Simulation summary

| Compound | Symmetry | Theory | Result |
|---|---|---|---|
| ZrGeO4 | I41/amd | r²SCAN | average sound velocity vm 4.51 km/s; highest acoustic velocity v_max over all propagation directions 9.08 km/s; minimum sound velocity over all directions 2.74 km/s; acoustic impedance Z (polycrystal) 42.1 MRayl; κ_min (Cahill, 300 K) 1.32 W m-1 K-1 |
| cadmium phosphorus triselenide | R-3 | r²SCAN+rVV10 | computed Kane energy at the minimum direct band gap 0.00 eV; computed absorption onset offset E_onset − Eg 0.66 eV |
| AgGaSiTe4 | I-4 | r²SCAN+rVV10 | density 5.48 g/cm³; cohesive energy of the solid 3.21 eV/atom |
| gadolinium iron cobalt boride (GdFeCo2B2) | Cmmm | r²SCAN | magnetization M 0.88 μ_B/atom |
| Ba2LuO6Sb | Fm-3m | r²SCAN, averaged at 300 K | average hole effective mass 2.73 mₑ |
| lithium nitride | Fm-3m | r²SCAN | magnetization M 0.00 μ_B/atom |
| CuHgSI | Pmc21 | r²SCAN+D4 | CBM effective mass 0.23 mₑ |
| Rb-In compound RbIn4 | I4/mmm | r²SCAN | minimum over directions of the r2SCAN phonon-limited resistivity ρ at room temperature 17.42 μΩ-cm; resistivity anisotropy ρ_max/ρ_min (r2SCAN) 3.54; phonon contribution to the resistivity at 77 K (Ziman formula, r2SCAN meta-GGA) 5.07 μΩ-cm; temperature coefficient of the phonon-limited resistivity at room temperature in r2SCAN 0.341 % per K; electron momentum relaxation time at room temperature (Drude model) 10.2 fs; ħω_p (r²SCAN) 4.58 eV |